Task: estimate the LDA result for a film, in (111) orientation, of Cs2MnBr6 (about 12 Å thick, orientation given in the ordered crystal's axes, with rubidium in place of the outermost cesium).
Answer: net spin moment 0.33 μ_B/atom

Q: What does PBEsol+SOC give for Ni incorporated on the Cu sublattice in chalcopyrite copper indium diselenide (space group I-42d, no. 122) (dopant: Ni, 25%)?
A: The total magnetic moment per cell is 1.035 μB, the largest atomic spin magnetic moment is 0.691 μB and the largest orbital moment magnitude on any atom is 0.132 μB.